dried amorphous SiO₂ surface with strained, exposed Si and a free OH density of 1.4 nm⁻², surface O atom (bonded to 2 Si, and to Al of the adsorbate; 0.4 Å below the adsorbate-free surface's top heavy atom) beside intact adsorbed AlMe3, θ = 0.69 nm⁻² by r²SCAN on r²SCAN+rVV10 geometries (remark: one small patch, and a learned potential made the glass; the surface is metastable, as it has a lower form; partly dissociated, with a bond stretched by over 18%; at best metastable, as a reacted form is lower) → Q_Bader of O (ground state) -1.66 e, final-state partial charge on O from Bader analysis, including the charge of the core hole -0.97 e